Simulation summary

- TiO2(B) (C2/m), -0.5% uniaxial strain along [010]: SCAN0 calculated band gap Eg 5.48 eV; vs measured: TiO2 (TiO2 (B), C2/m): band gap 3.0 eV (n-type)
- B2CSe (I-42d), lattice fixed to that of B2CS: GW (G0W0 from HSE06) calculated band gap Eg 1.79 eV
- BaMoO4 (I41/a), lattice fixed to that of PbMoO4: DFT-HSE06 calculated band gap Eg 5.55 eV; vs measured: unstrained BaMoO4 (scheelite, I41/a): optical gap 4.47 eV (powder, ball-milled 30 min at 850 rpm, crystallite size 27 nm, UV-Vis absorption)
- CuAuI2 (P-4m2): DFT (LDA) (remark: doubtful: the gap is so narrow that the bands may be crossed or inverted) calculated band gap Eg 0.09 eV